formula, symmetry, case, method, result
SnSSe, -, sheet, PBEsol, nearest-neighbor distance averaged over all atoms 2.626 Å; thickness excluding van der Waals radii 3.063 Å; lattice constant a 3.724 Å; average Sn-site bond length (6 nearest neighbors) 2.641 Å
SnCu2Ag, Pmm2, "-2.25% strain along [001], no Poisson relaxation", PBEsol, nearest-neighbor distance averaged over all atoms 2.703 Å; shortest Ag–X distance (X in the first shell) 2.678 Å; distance from Ag to its farthest first-shell neighbor 2.942 Å